Computed values

Compound & System & Functional & Remark & Result \\
\hline
reactant complex of the gas-phase reaction Al(CH3CH(CH3)O)(CH3)2 + B(OH)(OSiH3)2 → Al(OB(OSiH3)2)(CH3)2 + CH3CH(CH3)OH & singlet; second reactant: a molecular model of boron's hydroxyl; surface modeled: silica & r²SCAN-D4//ωB97X-D3(BJ) & not checked against measurements & relative enthalpy ΔH at 298 K (isolated reactants taken as zero) -122.2 kJ/mol \\
gaseous SnBrI3⁻ & doublet, anion of: bromotriiodotin & ωB97X-D3(BJ) & - & ZPE correction 0.055 eV; lowest normal-mode frequency (harmonic) 7 cm-1; highest ν$_{harm}$ 231 cm-1 \\
gas-phase reaction SiMe2 → SiMe + Me & - & a collision-limit estimate on ωB97M-V//PBE0-D3(BJ) & not checked against measurements & log10(k∞,max/s⁻¹) at 200 °C -17.5; log10(k∞,max/s⁻¹) at 300 °C -11.4; log10(k∞,max/s⁻¹) at 400 °C -7.1 \\
N at the symmetric tilt GB in hcp Ru with boundary plane (11$\bar{2}$1) and tilt axis [1$\bar{1}$00] & interstitial solute, 4.77×10¹⁴ atoms/cm² & DFT-r2SCAN & the solute changed the boundary's structure & smallest distance between an nitrogen atom and any ruthenium atom 1.92 Å; Bader partial charge on the N solute -1.03 e; normal expansion relative to the clean grain boundary 0.26 Å \\
hydroxylated m-HfO$_2$($\bar{1}$11) with terminal and bridging OH coverages of 2.3 and 2.3 nm⁻² & Cl atom (in Cl5Si2; bonded to Si; one of 3 alike) of the adsorbed product of the step O-H* + Si2Cl6 → O-Si(SiCl3)Cl2* + HCl (SiCl3 = trichlorosilyl), surface coverage 0.76 nm⁻² & r²SCAN+rVV10 & the product may have lower forms & bond distance R(Cl–Si) 2.05 Å; vertical distance above the highest heavy atom of the adsorbate-free surface 4.2 Å \\
the gas-phase reaction C6H5NH2 + Si(NH2)(OSiH3)3 → NH3 + Si(OSiH3)3(NHC6H5) & second reactant: a molecular model of an amino group on oxide; surface modeled: silicon oxynitride & PW6B95-D3(BJ)//ωB97X-D3(BJ) & not checked against measurements & enthalpy change from reactants to products at 298 K -11.6 kJ/mol \\
bare TiN(100) slab & reaction RuCp2 → C10H9Ru* + H* (by C-H scission, on the surface's metal atoms; RuCp2 = bis(cyclopentadienyl)ruthenium) at a full inhibitor layer of bis(dimethylamino)dimethylsilane (bound by SiMe2(NMe2)2 → SiC4H12N* + C2H6N*; 1.1 per nm²), less one molecule per cell,, in-plane cell area 1.78 nm², pressure of the gas 10 Pa & transition-state theory on optB88-vdW//r²SCAN+rVV10 & not checked against measurements; an unconfirmed saddle; assumes that the H is carried off; other bonds change too; with estimated vibrations & log10(net TOF / s⁻¹) at 150 °C, without competing reactions -0.4; log10(net TOF / s⁻¹) at 250 °C, without competing reactions -0.3; log10(net TOF / s⁻¹) at 350 °C, without competing reactions -0.1 \\
amorphous-phase InGaZnO$_4$ & O atom (bonded to 2 In, 1 Ga and 1 Zn; 3.01 Å from the defect) at interstitial H (charge -1; as a hydroxyl; nearest metals Zn at 2.3 Å, Ga at 2.4 Å, Zn at 2.6 Å, Ga at 2.7 Å and Zn at 2.7 Å) & DFT-r2SCAN & not checked against measurements; a learned potential made the glass; the structure isn't a minimum in HSE06; it may ionize in a larger cell; metals trap two of the electrons, and in HSE06 such forms are almost never as stable as charge +1; includes a lasting rearrangement of the glass; without the cell's charged background, about 0.2 eV higher per unit of positive charge; with the core hole its sign may differ & initial-state ΔBE(O 1s) vs. the O mean in the defect-free film 0.46 eV; initial-state contribution to the O 1s binding energy shift, referenced to the same atom with no defect present -0.28 eV \\